C16H10ClN3O2Zn (space group P21/m, #11) by r2SCAN+rVV10 → electron effective mass 2.40 electron masses
NbF5 (space group Pnma, #62) by r2SCAN+rVV10 → electron effective mass 4.80 electron masses
KRhVS3 (space group P21/m, #11) by r²SCAN → electron effective mass 4.70 electron masses
RbNaTlBi (space group R3m, #160) by r2SCAN+rVV10 → electron effective mass 0.31 electron masses
CsCdAsO4 (space group P21/m) by r²SCAN → electron effective mass 0.43 electron masses
PrH2I (space group R-3m, #166) by r2SCAN+rVV10 → electron effective mass 0.91 electron masses
C15H14FeO4 (space group Cc, #9) by r2SCAN+rVV10 → electron effective mass 4.10 electron masses
NiRh2F12 (space group P-1, #2) by r2SCAN+U+rVV10 → electron effective mass 38.00 electron masses
CaMn2Cm2Ti2O12 (space group P1, #1) by r2SCAN+U → electron effective mass 1.10 electron masses
ZnScF5 (space group C2/c, #15) by r²SCAN → electron effective mass 0.80 electron masses
C12H14N4O4Zn (space group C2/c, #15) by r2SCAN+rVV10 → electron effective mass 7.00 electron masses
C30H24N4 (space group P-1, #2) by r2SCAN+rVV10 → electron effective mass 17.00 electron masses
Li2SrGeS4 (space group I-42m) by r²SCAN → electron effective mass 0.46 electron masses
MnIn2SnO6 (space group R3, #146) by r2SCAN+U → electron effective mass 0.24 electron masses
C15H14Cl2 (space group P-1, #2) by r2SCAN+rVV10 → electron effective mass 3.00 electron masses
Cr2Ti7O17 (space group P-1, #2) by r2SCAN+U → electron effective mass 2.20 electron masses
SrF2 (space group P-62m) by r²SCAN → electron effective mass 0.59 electron masses
Li10Zn4O9 (space group P42/nmc, #137) by r²SCAN → electron effective mass 0.55 electron masses
K3I2Br (space group Immm, #71) by r2SCAN+rVV10 → electron effective mass 0.36 electron masses
C15H19ClN2OS (space group P-1, #2) by r2SCAN+rVV10 → electron effective mass 4.80 electron masses
FrTlBr2 (space group R-3m, #166) by r2SCAN+rVV10 → electron effective mass 0.44 electron masses
Cs3KZn2H8 (space group P-3m1, #164) by r²SCAN → electron effective mass 0.53 electron masses
C8H18MnN16O6 (space group P-1, #2) by r2SCAN+rVV10 → electron effective mass 12.00 electron masses
BaGdCuTe2Se (space group Cmcm, #63) by r2SCAN+rVV10 → electron effective mass 0.49 electron masses
GaTaO4 (space group C2/m, #12) by r²SCAN → electron effective mass 1.70 electron masses
CuAsF6 (space group P-31c, #163) by r²SCAN → electron effective mass 0.59 electron masses
CsLuCr2O8 (space group P-3m1, #164) by r²SCAN → electron effective mass 2.00 electron masses
half-Heusler LuNiBi (space group F-43m, #216) by r²SCAN → electron effective mass 0.56 electron masses
Ba4NpN5 (space group I4, #79) by r²SCAN → electron effective mass 4.90 electron masses
CBr3F (space group Pnma) by r2SCAN+rVV10 → electron effective mass 3.30 electron masses
TlAg2InCl6 (space group R3, #146) by r2SCAN+rVV10 → electron effective mass 1.20 electron masses
Rb2Hg2SnTe4 (space group C2/m, #12) by r2SCAN+rVV10 → electron effective mass 0.38 electron masses